Simulation summary

Within rev-vdW-DF2//r²SCAN+rVV10, the reaction CH3* + H* → CH4(g) (recombinative desorption) at two top atoms that surface each other across a trough (Si-CH3 and Ge-H) on Si(110) slab with the remaining surface sites capped by H atoms (slab area 1.25 nm² per cell) (remark: not checked against measurements) is found to have an E(separated products) − E(initial state) of 1.66 eV, a reaction energy (to the adsorbed products, before desorption) of 1.56 eV and an energy of desorption of the volatile reaction product of 0.11 eV.
the α-PbO₂-type polymorph of TiO₂ with 1 substitutional Ca (Ti site) and 1 O vacancy per 12 TiO₂ units (most stable of the configurations tested, unstressed) was studied in LDA (remark: the same calculation in r2SCAN+rVV10 missed its lab check; the rutile cell is partly reconstructed; the rutile cell can't hold a distortion that may lower it; the α-PbO2-type cell is partly reconstructed; these methods wrongly put other TiO2 phases below rutile; the α-PbO2-type cell's phonons weren't tested), where its energy relative to rutile equals -47.9 meV per formula unit.